Simulation summary

ScIrSi [Pnma] by r2SCAN meta-GGA => Sc 3d projected DOS at the Fermi level (states/eV per Sc atom) 0.36, Ir 5d projected DOS at the Fermi level (states/eV per Ir atom) 0.19, Si 3p projected DOS at the Fermi level (states/eV per Si atom) 0.14
Ni3PdPt3 [R-3] by r2SCAN meta-GGA => Ni 3d projected DOS at the Fermi level (states/eV per Ni atom) 1.19, Pd 4d projected DOS at the Fermi level (states/eV per Pd atom) 0.70, Pt 5d projected DOS at the Fermi level (states/eV per Pt atom) 0.67
Mn2Ni3As [R-3m] by r2SCAN meta-GGA => Mn 3d projected DOS at the Fermi level (states/eV per Mn atom) 0.21, Ni 3d projected DOS at the Fermi level (states/eV per Ni atom) 0.28, As 4s projected DOS at the Fermi level (states/eV per As atom) 0.023, As 4p projected DOS at the Fermi level (states/eV per As atom) 0.24
SrYPd10 [Pmmm] by r2SCAN meta-GGA => Sr 4d projected DOS at the Fermi level (states/eV per Sr atom) 0.17, Y 4d projected DOS at the Fermi level (states/eV per Y atom) 0.23, Pd 4d projected DOS at the Fermi level (states/eV per Pd atom) 0.99
Mg3FePt12 [P4/mmm] by r2SCAN meta-GGA => Fe 3d projected DOS at the Fermi level (states/eV per Fe atom) 0.41, Pt 5d projected DOS at the Fermi level (states/eV per Pt atom) 0.84
NbW6Mo [P4/mmm] by r2SCAN meta-GGA => Nb 4d projected DOS at the Fermi level (states/eV per Nb atom) 0.31, W 5d projected DOS at the Fermi level (states/eV per W atom) 0.28, Mo 4d projected DOS at the Fermi level (states/eV per Mo atom) 0.30
Zr4InC2P [P-6m2] by r2SCAN meta-GGA => Zr 4d projected DOS at the Fermi level (states/eV per Zr atom) 0.61, In 5s projected DOS at the Fermi level (states/eV per In atom) 0.030, In 5p projected DOS at the Fermi level (states/eV per In atom) 0.19, C 2p projected DOS at the Fermi level (states/eV per C atom) 0.070, P 3p projected DOS at the Fermi level (states/eV per P atom) 0.15
NbMnIrGa [F-43m] by r2SCAN meta-GGA => Nb 4d projected DOS at the Fermi level (states/eV per Nb atom) 0.57, Mn 3d projected DOS at the Fermi level (states/eV per Mn atom) 0.84, Ir 5d projected DOS at the Fermi level (states/eV per Ir atom) 0.37, Ga 4s projected DOS at the Fermi level (states/eV per Ga atom) 0.034, Ga 4p projected DOS at the Fermi level (states/eV per Ga atom) 0.11